Calculated properties

| formula | symmetry | case | theory | remark | result |
|---|---|---|---|---|---|
| YMn8Fe4 intermetallic | Immm, orthorhombic | Cr replacing Mn (14-fold site), 1 out of 16 | r²SCAN | doubtful | density of states within about 0.4 eV of the Fermi energy 0.799 states/eV per atom; spin polarisation near the Fermi level -25.19 %; total spin moment per cell 42.64 μ_B; max. atomic spin moment m_s 3.916 μ_B |
| Cd4HgS3Se2 | R3m, rhombohedral | (010) face, film thickness 8.4 Å | GGA-PBEsol | - | specific surface energy 0.3 J/m2 |
| NbCoAl intermetallic | Pnma, orthorhombic | (100) face, film thickness 12.1 Å | r²SCAN | doubtful: the cell's symmetry or starting geometry may have kept it from a lower structure | specific surface energy 2.5 J/m2 |
| ordered InSe0.875S0.125 | P3m1, trigonal | neutral Se-site vacancy (site 2 of 7), 48 atoms per supercell, pure elements as reference | SevenNet-l3i5+D3(BJ) (machine-learned potential) | - | formation energy 2.0 eV |
| Ag7Cu3 intermetallic | P4mm, tetragonal | (110) face, film thickness 6.0 Å | optPBE-vdW | doubtful: it includes the strain energy of another functional's geometry | specific surface energy 1.0 J/m2 |
| Mg6Ag5Sn | C2/m | - | r²SCAN | - | density of states within about 0.4 eV of the Fermi energy 0.267 states/eV per atom |
| Zr5Fe2Pd intermetallic | I4/mcm, tetragonal | Ni replacing Fe, 1 out of 8 | r²SCAN | - | substitution energy E_sub -1.1 eV |
| Pt3CuAl6 intermetallic | P3m1, trigonal | (11-20) face, film thickness 8.4 Å | optB88-vdW | doubtful: it includes the strain energy of another functional's geometry | specific surface energy 1.4 J/m2 |
| ScAuAgGa intermetallic | - | (110) slab, approximately 9 Å thick | GGA-PBEsol | - | lattice parameter a 4.595 Å; cell length b 6.498 Å; nearest-neighbor distance averaged over all atoms 2.694 Å; geometric thickness (center to center of the outermost atoms) 8.089 Å |
| CsRbK2Lu4P4O2 | Amm2 | - | MACE-MPA-0 (machine-learned potential) | - | Hill-averaged shear modulus G_H 18.12 GPa; Young's modulus (Voigt–Reuss–Hill average) 44.87 GPa; frequency of the highest optical mode at Γ in the computed cell 371.7 1/cm; energy relative to the composition-weighted average of RbKLu2P2O and CsKLu2P2O in their I4mm forms 2.759 meV/atom; Poisson's ratio ν_H in the Hill approximation 0.238; polycrystalline P-wave velocity 3.160 km s⁻¹ |
| IrRhCuSi (iridium rhodium copper silicide) | F-43m, cubic | Mn replacing Cu, 1 out of 8 | HSE | - | density of states within about 0.4 eV of the Fermi energy 0.227 states/eV per atom; spin polarisation near the Fermi level -0.01 %; total spin moment per cell 4.736 μ_B; max. atomic spin moment m_s 4.131 μ_B |
| K2LiAlH6 (potassium lithium aluminum hydride) | Fm-3m, cubic | Zn replacing Li, 1 out of 4 | r²SCAN | - | lattice parameter a 7.787 Å; average distance from the dopant site to its 6 nearest neighbors 2.079 Å; per-atom volume change ΔV/V_0 0.920 % |
| K3InBr4 (potassium indium bromide) | I4/mmm, tetragonal | (100) face, film thickness 16.3 Å | r²SCAN | - | specific surface energy 0.1 J/m2 |
| RhCo3Ni2Al6 | Fmmm | Pd substituting for Ni, 1 in 4 | HISS | - | density of states within about 0.4 eV of the Fermi energy 0.195 states/eV per atom; max. atomic spin moment m_s 1.605 μ_B |
| FeCo4Ni3 intermetallic | R3m, rhombohedral | - | GGA-PBEsol | - | ΔE_f 0.0 eV per atom |
| Ti3Ni4 intermetallic | R-3, rhombohedral | Y replacing Ti, 1 out of 12 | r²SCAN | - | density of states within about 0.4 eV of the Fermi energy 0.755 states/eV per atom |
| ordered WGe0.5Si1.5 | P21/m, monoclinic | Sb replacing Ge, 1 out of 4 | r²SCAN | - | lattice parameter a 4.598 Å; cell length b 4.612 Å; lattice constant c 7.997 Å; average distance from the dopant site to its 10 nearest neighbors 2.728 Å; per-atom volume change ΔV/V_0 2.263 % |
| SrCa2O3 (strontium calcium oxide) | P-3m1, trigonal | S replacing O (next to 3 Ca and 3 Sr), 1 out of 12 | HSE | - | calculated widest band gap in the vicinity of the Fermi level 4.543 eV; calculated gap between the highest occupied and lowest unoccupied levels 4.543 eV |
| M-type LuTaO4 | C2/c | Pb substituting for Lu, 1 in 4 | HSE | - | calculated widest band gap in the vicinity of the Fermi level 3.253 eV; calculated gap between the highest occupied and lowest unoccupied levels 0.000 eV |
| Ta2AuAl intermetallic | P4mm, tetragonal | (110) face, film thickness 4.0 Å | WC | - | density of states within about 0.2 eV of the Fermi energy 0.923 states/eV per atom |
| Ba2RhAgN (barium rhodium silver nitride) | P4/mmm, tetragonal | Mn replacing Ag, 1 out of 6 | HSE12s | - | density of states within about 0.4 eV of the Fermi energy 0.381 states/eV per atom; spin polarisation near the Fermi level -2.38 %; total spin moment per cell 5.189 μ_B; max. atomic spin moment m_s 5.151 μ_B |
| HgAs2 (mercury arsenide) | P-3m1, trigonal | (11-20) face, film thickness 9.2 Å | r²SCAN | - | conduction band minimum below the vacuum level 4.0 eV |
| IrPdGe (iridium palladium germanide) | P4/nmm, tetragonal | Co replacing Ir, 1 out of 8 | PET-OMat-S (machine-learned potential) | - | substitution energy E_sub -0.1 eV |
| Mg2GeO4 | Fd-3m, cubic | Bi replacing Ge, 1 out of 8 | LDA | - | total spin moment per cell 0.996 μ_B; max. atomic spin moment m_s 0.153 μ_B |